Simulation summary

Crystal	Case	Method	Result
second intermediate in the aqueous cleavage of the Si-O bond of SiF3-OGa(OH)2(H2O) (a cluster model of a silicate of Ga) by water (helped by H3PO4)	3 further explicit waters, etchant at 1 mol/L, associative path; at this point: adduct	ωB97M-V/SMD//B3LYP-D4	Wiberg bond order between the central Si and the leaving O 0.59; IAO-derived charge of the silicon center 2.02 e; charge of the departing O atom in the intrinsic atomic orbital basis -0.84 e
the first transition state in the aqueous cleavage of the Si-O bond of SiF3-OGa(OH)2(H2O) (a cluster model of a silicate of Ga) by HF	3 further explicit waters, etchant at 1 mol/L, associative path; at this point: Si-F forms	ωB97M-V/SMD//B3LYP-D4	Wiberg bond order between the central Si and the leaving O 0.89; IAO-derived charge of the silicon center 2.07 e; charge of the departing O atom in the intrinsic atomic orbital basis -1.02 e; Wiberg index of the developing Si···F bond 0.13
first intermediate in the aqueous cleavage of the Si-O bond of Si(CF3)(OH)2-OSiH3 (a cluster model of a low-k film or a silane's monolayer) by acid hydrolysis with H3O⁺	3 further explicit waters, etchant at 1 mol/L, associative path; at this point: adduct	ωB97M-V/SMD//B3LYP-D4	Wiberg bond order between the central Si and the leaving O 0.69; IAO-derived charge of the silicon center 1.76 e; charge of the departing O atom in the intrinsic atomic orbital basis -1.02 e